First-principles data

| Compound | Symmetry | Case | Theory | Result |
|---|---|---|---|---|
| Ca6Pd3Cu | P21/m | - | r²SCAN | number of 4d electrons per palladium atom in filled states 9.7; occupied Pd 4d band centre relative to EF -2.93 eV; number of 3d electrons per copper atom in filled states 9.9; occupied Cu 3d band centre relative to EF -2.89 eV |
| AgPd2Sb2 | C2/m | - | r²SCAN | orbital-resolved DOS at EF for Pd 4d (eV⁻¹ per Pd atom) 0.23; orbital-resolved DOS at EF for Ag 4d (eV⁻¹ per Ag atom) 0.049; orbital-resolved DOS at EF for Sb 5s (eV⁻¹ per Sb atom) 0.057; orbital-resolved DOS at EF for Sb 5p (eV⁻¹ per Sb atom) 0.44 |
| LuKRb2I6 | Fm-3m | - | r2SCAN + SOC | hole-band spin splitting 0.00 meV; k-linear spin-splitting coefficient of the valence band 0.00 eV Å; energy separation of the spin-split conduction bands 0.00 meV; coefficient α of the linear-in-k spin splitting in the conduction band 0.00 eV Å |
| Mg2MnHfO6 | R3 | - | HSE | theoretical Eg 3.6 eV |
| HfPd2Sb | P4/mmm | - | r²SCAN | density of states at the Fermi energy 0.30 per eV per atom |
| Y3IrO | Cmcm | 193Ir Mössbauer spectrum | r²SCAN | isomer shift at Ir nuclei with respect to a metallic Ir absorber 2.40 mm/s |
| FrO8 | Immm | - | r²SCAN | valence band edge splitting ΔEv between spin channels 0.50 eV; opposite-spin CBM relative to the overall CBM 0.15 eV |
| Rb2CdSnBr6 | R-3 | - | r2SCAN+rVV10 | mean Bader atomic volume of rubidium 31.0 Å³; mean Bader atomic volume of cadmium 16.9 Å³; mean Bader atomic volume of tin 22.4 Å³; mean Bader atomic volume of bromine 40.4 Å³ |